| crystal | symmetry | method | formation energy per atom [eV atom⁻¹] |
|---|---|---|---|
| hexagonal CuBa | P6_3/mmc | r²SCAN+rVV10 | -0.02 |